Computed values

trigonal SrMoSbO6 in P-31c
functional: r2SCAN+U
rms vibrational amplitude of oxygen in the c direction at 298 K: 0.099 angstrom
root-mean-square displacement of oxygen perpendicular to the c axis at 298 K: 0.097 angstrom

triclinic NaI·2H2O in P-1
functional: r2SCAN+rVV10
u_rms(H) along a at 298 K: 0.261 angstrom
RMS atomic displacement (H, b axis, 298 K): 0.275 angstrom
rms vibrational amplitude of hydrogen in the c direction at 298 K: 0.249 angstrom
u_rms(I) along a at 298 K: 0.203 angstrom
RMS atomic displacement (I, b axis, 298 K): 0.183 angstrom
rms vibrational amplitude of iodine in the c direction at 298 K: 0.174 angstrom

KScH2As2O8 in C2/c
functional: DFT-r2SCAN
u_rms(K) along a at 298 K: 0.177 angstrom
RMS atomic displacement (K, b axis, 298 K): 0.179 angstrom
rms vibrational amplitude of potassium in the c direction at 298 K: 0.130 angstrom
u_rms(Sc) along a at 298 K: 0.091 angstrom
RMS atomic displacement (Sc, b axis, 298 K): 0.080 angstrom
rms vibrational amplitude of scandium in the c direction at 298 K: 0.085 angstrom

monoclinic Li2MnO3
functional: r2SCAN+U
u_rms(O) along a at 298 K: 0.067 angstrom
RMS atomic displacement (O, b axis, 298 K): 0.067 angstrom
rms vibrational amplitude of oxygen in the c direction at 298 K: 0.068 angstrom

C2H8ONI in P-1
functional: r2SCAN+rVV10
u_rms(C) along a at 298 K: 0.196 angstrom
RMS atomic displacement (C, b axis, 298 K): 0.171 angstrom
rms vibrational amplitude of carbon in the c direction at 298 K: 0.181 angstrom
u_rms(H) along a at 298 K: 0.248 angstrom
RMS atomic displacement (H, b axis, 298 K): 0.235 angstrom
rms vibrational amplitude of hydrogen in the c direction at 298 K: 0.241 angstrom

MgZr4N5 in I4/m
functional: DFT-r2SCAN
rms vibrational amplitude of magnesium in the c direction at 298 K: 0.069 angstrom
root-mean-square displacement of magnesium perpendicular to the c axis at 298 K: 0.067 angstrom
rms vibrational amplitude of zirconium in the c direction at 298 K: 0.052 angstrom
root-mean-square displacement of zirconium perpendicular to the c axis at 298 K: 0.052 angstrom
rms vibrational amplitude of nitrogen in the c direction at 298 K: 0.061 angstrom
root-mean-square displacement of nitrogen perpendicular to the c axis at 298 K: 0.061 angstrom

barytocalcite BaCa(CO3)2
functional: DFT-r2SCAN
u_rms(C) along a at 298 K: 0.088 angstrom
RMS atomic displacement (C, b axis, 298 K): 0.095 angstrom
rms vibrational amplitude of carbon in the c direction at 298 K: 0.097 angstrom
u_rms(O) along a at 298 K: 0.112 angstrom
RMS atomic displacement (O, b axis, 298 K): 0.115 angstrom
rms vibrational amplitude of oxygen in the c direction at 298 K: 0.129 angstrom

orthorhombic Zr3ZnN in Cmcm
functional: DFT-r2SCAN
u_rms(N) along a at 298 K: 0.066 angstrom
RMS atomic displacement (N, b axis, 298 K): 0.072 angstrom
rms vibrational amplitude of nitrogen in the c direction at 298 K: 0.067 angstrom